{"formula": "Ga2BiSb", "sg": "Pmm2", "xc": "r²SCAN", "energy relative to the P-4m2 order with 17% unlike pairs [meV/atom]": 1.055}